DFT results

crystal & symmetry & case & theory & remark & result \\
\hline
CN-covered Al-terminated RuAl(100) & - & lateral cell area: 1.07 nm² & r²SCAN+rVV10//rev-vdW-DF2 & not checked against measurements & ΔE_f per adsorbate at θ = 0.9 nm⁻² (ref. CH4(g), NH3(g), H2(g)) 2.41 eV; ΔE_f per adsorbate at θ = 3.7 nm⁻² (ref. CH4(g), NH3(g), H2(g)) 2.45 eV; ΔE_f per adsorbate at θ = 5.6 nm⁻² (ref. CH4(g), NH3(g), H2(g)) 2.51 eV; ΔE_f per adsorbate at θ = 7.4 nm⁻² (ref. CH4(g), NH3(g), H2(g)) 2.62 eV \\
zirconium monosilicide & Cmcm, no. 63 & Zr_Si–V_Si defect complex & RPBE & not checked against measurements & E_bind for Si vacancy and Zr on Si's site (energy cost of separating the pair) 1.59 eV \\
InMe3 adsorbed on a free monolayer of MoS2, with one top S in 16 missing & - & coverage 0.72 per nm², intact & HSE06-D3//r²SCAN+rVV10 & not checked against measurements & binding energy to the surface (negative if bound) -0.91 eV \\
hydroxylated monoclinic ZrO2(-111) with 4.5 bridging OH nm⁻² & - & reaction O-H* + Hf(MeCp)2Me(OMe) → O-Hf(MeCp)2(OMe)* + CH4 (Hf(MeCp)2Me(OMe) = methoxo(methyl)bis(methylcyclopentadienyl)hafnium), slab cell with a surface area of 1.33 nm² & optB88-vdW//r²SCAN+rVV10 & r2SCAN+rVV10 missed its lab check on barriers; other bonds change too & saddle-point energy relative to the isolated reactants -0.97 eV \\